LAK gives the (0 0 1) face of sanmartinite (zinc tungstate) (10.0 Å thick layer) an IP of 8.15 eV. HSE06@PBE predicts that a two-dimensional structure of HfSSe (space group #156) (1L) has an IP of 6.18 eV. HSE06@PBE predicts that the (0 0 1) face of Ga2Ge2O7 (space group #15) (4.6 Å thick layer) has an IP of 8.26 eV. LDA gives the (0001) face of ilmenite magnesium metastannate (4.6 Å thick layer) an IP of 5.86 eV.